Crystal & Symmetry & Method & Density [g/cm³] & Mean distance to the nearest neighbour [Å] & Lattice constant a [Å] & Lattice constant b [Å] & Lattice constant c [Å] & Β of the conventional cell [°] \\
\hline
CaPbCl4 & C2/m & r2SCAN+rVV10 & 3.705 & 2.771 & 13.46 & 4.176 & 7.345 & 122.4 \\